Computed values

* intermediate (INT) along the aqueous-phase pathway for Ga–O bond breaking by F⁻ in the GaF2(H2O)-OGa(OH)2(H2O) cluster model of Ga2O3, 3 further explicit waters, etchant at 1 mol/L, a path on which the metal first binds the new group; at this point: with the bond whole and a new group other than water on the metal: ωB97M-V/SMD//B3LYP-D4 Ga-O Wiberg bond order (bond to the leaving group) 0.39
* intermediate in the aqueous cleavage of the Ga-O bond of Ga(OH)2(H2O)-OIn(OH)2(H2O) (a cluster model of an oxide of In, Ga, Zn or Sn, such as IGZO or ITO) by HF with H3O⁺, 3 further explicit waters, etchant at 1 mol/L, its parts already together, a path on which the metal first binds the new group; at this point: with the bond whole and a new group other than water on the metal: ωB97M-V/SMD//B3LYP-D4 Ga-O Wiberg bond order (bond to the leaving group) 0.53, intrinsic atomic orbital charge on the central Ga 1.44 e, intrinsic atomic orbital charge on the leaving O -0.85 e, Ga-F Wiberg bond order (new bond) 0.59